DFT results

Formula  Method  Remark  log10 of the pseudo-first-order rate constant in s⁻¹ at 100 Pa of co-reactant and 200 °C  log10 of the pseudo-first-order rate constant in s⁻¹ at 100 Pa of co-reactant and 300 °C  log10 of the pseudo-first-order rate constant in s⁻¹ at 100 Pa of co-reactant and 400 °C
the gas-phase reaction Hf(MeCp)2Me(OMe) + H2O → Hf(MeCp)Me(OH)(OMe) + MeCpH  transition-state theory on ωB97M-V//PBE0-D3(BJ)  not checked against measurements; the barrier from the reactants' complex may be much higher  -6.9  -5.3  -4.2
gas-phase reaction Pt(MeCp)Me3 + H2O → PtMe3(OH) + MeCpH  transition-state theory on PBE0-D3(BJ)  not checked against measurements; the saddle lies below the separated products; a structure keeps a stray imaginary mode; the barrier from the reactants' complex may be much higher  -8.9  -6.3  -5.0
gas-phase reaction CdMe2 + HF → CdMeF + CH4  transition-state theory on ωB97M(2)//PBE0-D3(BJ)  not checked against measurements; the barrier from the reactants' complex may be much higher  -0.4  0.4  1.0
gas-phase reaction WOF4 + NH3 → WOF3(NH2) + HF  transition-state theory on r²SCAN-D4//PBE0-D3(BJ)  not checked against measurements; the barrier from the reactants' complex may be much higher  -5.6  -4.1  -3.1